Within DD-PBE0 on HSE06 geometries, a defect pair of a C-on-O substitution and a N-on-O substitution in alpha-aluminium oxide (charge +2, spin 1/2, about C1 symmetry, nucleus: Al with 5 O at 1.84 to 1.99 Å and 1 C at 2.15 Å, 2.15 Å from the atom with the most spin) is found to have a quadrupole coupling constant C_Q(²⁷Al) of 4.97 MHz and a Voronoi atomic spin population ρ of 0.032 electrons.